{"compound": "wurtzite AlN", "space_group": "P63mc", "system": "N-site vacancy adjacent to interstitial H, charge state +2, C_3v symmetry", "method": "RPBE at r2SCAN's lattice", "remark": "the H fills the vacancy", "average H–Al bond length over 3 bonds to the defect H [Å]": 2.016}